Crystal & Space group & System & measured & Theory & Remark & Result \\
\hline
hafnium germanate & I$\bar{4}$m2 & - & - & OFR2 & - & mean electron effective mass 0.50 m_e \\
ordered AgIn$_{0.5}$Ga$_{0.5}$O$_2$ & P312 & - & - & PBEsol+D3 & doubtful: it includes the strain energy of another functional's geometry & energy relative to the P-3m1 order -28.47 meV/atom \\
ordered Hf$_{0.5}$Zr$_{0.5}$Mo$_2$O$_8$ & C2 & (001) plane strained biaxially by +1% & - & DFT-PBEsol & doubtful: two programs disagree under PBEsol & reflectance at 589 nm 19.62 %; extinction coefficient at 193 nm 1.265 \\
tungsten(IV) sulfide & - & 2D sheet & - & DFT-PBEsol & - & ionization energy 5.7 eV \\
Hf3AlP & Cmcm & - & - & DFT-HSE06 & - & calculated band gap 0.0 eV \\
strontium hexafluoroplumbate(IV) & R$\bar{3}$ & - & - & DFT-HSE06 & - & calculated smallest direct gap 5.050 eV \\
hexagonal diamond elemental silicon & - & [11$\bar{2}$0], [0001] shear strain component = +0.75% & unstrained Si (Fd-3m): hole mass 0.49 m_e (300 K) & DFT-r2SCAN & - & hole mass (harmonic mean over directions) 0.262 m_e; energy relative to the unstrained cell 0.190 meV/atom; shear stress 0.402 GPa \\
AlPTe$_2$Se$_2$ & P1 & - & - & PBEsol+D3(BJ) & - & calculated band gap 0.6 eV \\
C$_4$H$_{10}$F$_4$GeS$_2$ & P2$_1$/c & - & - & HSE06+D3 & - & calculated band gap 5.9 eV \\
HfSn$_2$PtS$_8$ & P3m1 & (0001) plane strained biaxially by +1.2% & - & r2SCAN+rVV10 & - & median energy of the optical transitions 4.683 eV; energy relative to the unstrained cell 3.430 meV/atom; mean in-plane stress, positive in tension 2.118 GPa \\
Co$_4$NiAl$_5$ & P4/mmm & - & - & PET-OMat-S (machine-learned potential) & - & shear modulus (Hill average) 83.34 GPa; Young's modulus (Hill average) 215.0 GPa; elastic constant C11 238.5 GPa; elastic constant C12 127.0 GPa; elastic constant C13 149.5 GPa; elastic constant C33 208.2 GPa \\
CuAlTe2 & I-42d & -2.25% uniaxial strain along [001], other dimensions held & unstrained CuAlTe2 (I-42d): band gap 2.06 eV (approximate) & DFT-HSE06 & - & calculated band gap 2.2 eV \\